Simulation summary

- beta-Ga2O3 (010) (clean surface), Cl atom (bonded to 2 Ga of the surface) of reacted HfCl4 (split into Cl3Hf (on Ga and O) and Cl (on Ga)), adsorbed at an areal density of 0.73/nm²: r²SCAN+rVV10 (remark: the surface is metastable, as it has a lower form; other products may be lower) closest Cl–Ga contact distance to the surface 2.22 angstrom, longest Cl–Ga(surf) bond length 2.45 angstrom, z coordinate relative to the highest non-hydrogen atom of the slab without adsorbate 1.3 angstrom